Simulation summary

AgNaK₂F₆ (#225), on the lattice of K2NaCuF6 | HSE06 (remark: doubtful: a missing or small moment may come from starting with too little spin, or none) | DOS near E_F (about ±0.2 eV) 0.804 states/eV per atom
AuCuPb₂O₄ (#123), on the lattice of Ba2CuAuO4 | HSE06 | DOS near E_F (about ±0.2 eV) 0.402 states/eV per atom
ZnAu₄Hf (#65) | PBEsol | DOS near E_F (about ±0.2 eV) 0.369 states/eV per atom | G_Hill 28.52 GPa | VRH-averaged elastic modulus E 80.80 GPa | direction-averaged Drude plasma frequency 4.688 eV | mean ρ_0 × λ over crystal directions 16.26 10⁻¹⁶ Ω m² | isotropic Poisson ratio (VRH) 0.417
ZnCaGe (#129) | SCAN+rVV10 | DOS near E_F (about ±0.2 eV) 0.142 states/eV per atom
Al₃BN₂As₂ (#156), on the lattice of Al3BN2P2 | r2SCAN | DOS near E_F (about ±0.2 eV) 0.084 states/eV per atom
TaWS3Se (P3m1) | LDA | DOS near E_F (about ±0.2 eV) 0.441 states/eV per atom
CoNi2Ga (P4/mmm) | LDA | DOS near E_F (about ±0.2 eV) 1.188 states/eV per atom | average Fermi velocity 2.132 10⁵ m/s | DOS spin polarization near E_F -43.88 % | largest local spin magnetic moment μ_spin 0.995 μB
ZnPd₂Y₃ (#123) | PBEsol | DOS near E_F (about ±0.2 eV) 0.667 states/eV per atom | G_Hill 35.53 GPa | VRH-averaged elastic modulus E 93.83 GPa | stiffness matrix element C11 130.6 GPa | stiffness matrix element C12 75.66 GPa | stiffness matrix element C13 61.33 GPa
AuBaO₂ (#194), +2.25% shear strain between [0001] and [11-20] | PBEsol | DOS near E_F (about ±0.2 eV) 1.451 states/eV per atom | strain energy per atom 0.230 meV atom⁻¹ | shearing stress 0.144 GPa
AgCeO (#129) | PBEsol+U | DOS near E_F (about ±0.2 eV) 0.216 states/eV per atom | DOS spin polarization near E_F 39.02 % | largest local spin magnetic moment μ_spin 0.933 μB
In₅N₂P₂As (#160) | optB88-vdW | DOS near E_F (about ±0.2 eV) 0.080 states/eV per atom
Ga₃InAsSb₃ (#160), -4.5% biaxial strain in the (0001) plane, other dimensions held | PBEsol | DOS near E_F (about ±0.2 eV) 0.092 states/eV per atom | strain energy per atom 49.44 meV atom⁻¹ | average of the two in-plane principal stresses (tension taken as positive) -6.800 GPa
BiIn₄Sb₃ (#107) | vdW-DF-cx (remark: doubtful: it relaxed to a cell whose proportions differ from the given one's by over 8%) | DOS near E_F (about ±0.2 eV) 0.320 states/eV per atom
B1 TiC, +1.5% uniaxial strain along [110] | r2SCAN | DOS near E_F (about ±0.2 eV) 0.130 states/eV per atom | strain energy per atom 3.031 meV atom⁻¹ | applied uniaxial stress (σ > 0 for tension) 6.580 GPa
Al₃Pd₂La (#191) | LDA (VWN) | DOS near E_F (about ±0.2 eV) 0.477 states/eV per atom
WTaS₂Se₂ (#156) | rVV10 | DOS near E_F (about ±0.2 eV) 0.462 states/eV per atom
Se (#12), at 4 GPa | HSE06+D3(BJ) | DOS near E_F (about ±0.2 eV) 0.101 states/eV per atom
Pd₂TiSc (#123) | HSE06 | DOS near E_F (about ±0.2 eV) 0.751 states/eV per atom | average Fermi velocity 4.338 10⁵ m/s
ZnCuNiTi (#216) | HISS | DOS near E_F (about ±0.2 eV) 0.600 states/eV per atom | average Fermi velocity 4.035 10⁵ m/s
ZrCoNiSi2 (I-4m2), -1% uniaxial strain along [001] | LDA | DOS near E_F (about ±0.2 eV) 0.673 states/eV per atom | DOS spin polarization near E_F -3.45 % | largest local spin magnetic moment μ_spin 0.490 μB
CuPdCaP₂ (#119) | r2SCAN+SOC | DOS near E_F (about ±0.2 eV) 0.207 states/eV per atom
LaCoGa5 (P4/mmm) | PBEsol+SOC | DOS near E_F (about ±0.2 eV) 0.334 states/eV per atom
WC-type NbN (P-6m2), -1% uniaxial strain along [11-20] | PBEsol | DOS near E_F (about ±0.2 eV) 0.120 states/eV per atom | strain energy per atom 1.869 meV atom⁻¹ | applied uniaxial stress (σ > 0 for tension) -5.439 GPa
Ga₃AlN₃Sb (#8) | PBEsol | DOS near E_F (about ±0.2 eV) 0.180 states/eV per atom